DFT results

[HSE] MgPd2 (Pnma), r2SCAN structure, axes b < a < c: ballistic conductance per unit area across the (111) plane = 0.411 ×10¹⁵ S/m²